{"compound": "VMo₃N₄", "space_group": "P3̄m1", "method": "GGA-PBEsol", "average DOS within approximately ±0.4 eV of the Fermi level [states/eV per atom]": 0.421}
{"compound": "Si₄GeC₃", "space_group": "P4̄3m", "system": "nitrogen incorporated on the carbon sublattice (NC), 1-in-12 replacement", "method": "GGA-PBEsol", "average DOS within approximately ±0.4 eV of the Fermi level [states/eV per atom]": 0.070}
{"compound": "NbMoSSe3", "space_group": "P3m1", "system": "Br substituting for Se (site 1 of 3), 1 in 12", "method": "PBE+D3(BJ)", "average DOS within approximately ±0.4 eV of the Fermi level [states/eV per atom]": 0.386}
{"compound": "WVS₄", "space_group": "P6̄m2", "system": "phosphorus incorporated on the sulfur sublattice (P_S) (next to 3 V), 25% P substitution", "method": "PBE+D3(BJ)", "average DOS within approximately ±0.4 eV of the Fermi level [states/eV per atom]": 0.564, "net μ_spin per cell [μ_B]": 0.000, "maximum site-projected spin moment [μ_B]": 0.000}
{"compound": "Li2Mg4PtNi", "space_group": "R-3m", "method": "r²SCAN+rVV10", "average DOS within approximately ±0.4 eV of the Fermi level [states/eV per atom]": 0.387}
{"compound": "Hf₄C₃N", "space_group": "R3̄m", "system": "neutral nitrogen-on-carbon antisite (NC) (site 2 of 2), 32 atoms per supercell", "method": "GGA-PBE", "average DOS within approximately ±0.4 eV of the Fermi level [states/eV per atom]": 0.182}
{"compound": "CuCr₂S₄", "space_group": "I4₁/amd", "system": "lithium incorporated on the copper sublattice (LiCu), 1-in-4 replacement", "method": "GGA-PBE", "average DOS within approximately ±0.4 eV of the Fermi level [states/eV per atom]": 0.419, "spin polarisation near the Fermi level [%]": 83.21, "net μ_spin per cell [μ_B]": 20.12, "maximum site-projected spin moment [μ_B]": 2.715}
{"compound": "rock-salt HfN", "system": "hydrogen incorporated on the nitrogen sublattice (HN), 1-in-16 replacement", "method": "optB88-vdW", "average DOS within approximately ±0.4 eV of the Fermi level [states/eV per atom]": 0.288}